Computed values

We ran HSE06 on SeOBr$_{2}$ (space group P$\bar{1}$) and found that its calculated band gap is 3.06 eV. When BaZnSi (space group P$\bar{6}$m2) is calculated with r2SCAN, the calculated band gap is 0.00 eV. We ran DD-r²SCANH with spin-orbit coupling on Ruddlesden-Popper Sr$_{2}$HfO$_{4}$ and found that its calculated band gap is 6.52 eV. We ran HSE06 on Sc$_{2}$C (space group P6$_{3}$mc) and found that its calculated band gap is 0.00 eV. We ran r²SCAN+U+rVV10 on RbCrF$_{4}$ (space group P4/mbm) and found that its calculated band gap is 3.22 eV. When tetragonal BiOI is calculated with HSE06, the calculated band gap is 2.34 eV. Measurements on it find a band gap of 1.8 eV (PbFCl type, approximate). We ran r²SCAN+D4 on IrTeCl (space group P-3m1) and found that its calculated band gap is 1.42 eV. When NaLaSe$_{2}$ (space group R$\bar{3}$m) is calculated with DD-r²SCANH with spin-orbit coupling, the calculated band gap is 3.33 eV. We ran r2SCAN on Li$_{2}$SnF$_{6}$ (space group Fddd) and found that its calculated band gap is 6.36 eV. When CaHgO$_{2}$ (space group R$\bar{3}$m) is calculated with G0W0 with spin-orbit coupling, the calculated band gap is 4.31 eV. We ran r²SCAN+rVV10 on YHgBr$_{3}$ (space group P$\bar{3}$) and found that its calculated band gap is 1.45 eV. When NiWN2 (space group P63/mmc) is calculated with HSE06, the calculated band gap is 0.98 eV.